Calculations on CoGa [R-3m, #166] with r2SCAN yield an elastic Debye temperature of 453.5 K.
With PBEsol, we obtain for Y2SbSe [P4/mmm] an elastic Debye temperature of 297.1 K.
Calculations on BaCdCl$_2$H$_2$O$_2$ [P3m1, #156] with PBEsol yield an elastic Debye temperature of 171.8 K.
Calculations on AgSe$_3$Ta [Cmcm, #63] with PBEsol yield an elastic Debye temperature of 243.3 K.
With PET-MAD-S 1.6 (machine-learned potential), we obtain for Y3ScC2 [R-3m] an elastic Debye temperature of 333.5 K.
Calculations on ordered Hf$_{0.75}$Ti$_{0.25}$C [Cmmm, #65] with HSE06 yield an elastic Debye temperature of 612.6 K.
Calculations on scandium monosulfide [P-6m2, #187] with r2SCAN yield an elastic Debye temperature of 541.8 K.
Calculations on N$_2$TaZr [P-3m1, #164] with PBEsol yield an elastic Debye temperature of 617.2 K.
Calculations on AgLaMgP$_2$ [P3m1, #156] with PBEsol yield an elastic Debye temperature of 354.8 K.
Calculations on Ca$_4$MgTe$_5$ [R-3m, #166] with PBEsol yield an elastic Debye temperature of 251.5 K.
With HSE06, we obtain for AlAuHf [P-6m2, #187] an elastic Debye temperature of 313.7 K.
Calculations on CGe$_3$Si$_2$ [I-4m2, #119] with LDA yield an elastic Debye temperature of 482.9 K.